Calculated properties

Formula	Case	Method	Remark	Result
pristine (0001) facet of β-phase Si3N4	C atom (bonded to 3 H and Pt; C-Pt 1.99 Å) of intact adsorbed Pt(MeCp)Me3, adsorption density 0.67 nm⁻²	r2SCAN+rVV10	the surface is metastable, as it has a lower form; partly dissociated, with a bond stretched by over 18%; at best metastable, as a reacted form is lower	shortest C-H bond distance 1.09 Å; longest C-H bond distance 1.11 Å; z − z(top heavy atom of the adsorbate-free surface) 1.6 Å
hydroxylated α-Al2O3(0001), with 15.3 bridging OH per nm²	C atom (bonded to 3 H and O; one of 4 alike) of intact adsorbed Ti(OMe)4, coverage 0.73 per nm²	r2SCAN+rVV10	-	shortest C-H bond distance 1.09 Å; longest C-H bond distance 1.10 Å; bonded C–O distance 1.41 Å; z − z(top heavy atom of the adsorbate-free surface) 3.0 Å
ZrO2(-111) (monoclinic, hydroxylated, bridging OH at 4.5 nm⁻²)	C atom (bonded to 3 H and C; one of 2 alike) of intact adsorbed ZnEt2, adsorption density 0.75 nm⁻²	r2SCAN+rVV10	a bond of the surface opens	shortest C-H bond distance 1.09 Å; longest C-H bond distance 1.10 Å; d(C–C) 1.53 Å; z − z(top heavy atom of the adsorbate-free surface) 2.2 Å
α-cristobalite SiO2(101) with 4.9 single silanols per nm²	C atom (in C7H9O3Ru; bonded to 2 H and 2 C) of the adsorbed product of the step O-Ru(EtCp)* + O3 → O-Ru(EtCpO3)* (earlier: Ru(EtCp)(dmpd) binds at O-H and loses dmpd as Hdmpd; dmpd = 2,4-dimethylpentadienyl), coverage 0.61 per nm²	r2SCAN+rVV10	the product may have lower forms	shortest C-H bond distance 1.09 Å; longest C-H bond distance 1.10 Å; lower end of the C–C bond-length range 1.50 Å; upper end of the C–C bond-length range 1.52 Å; z − z(top heavy atom of the adsorbate-free surface) 2.6 Å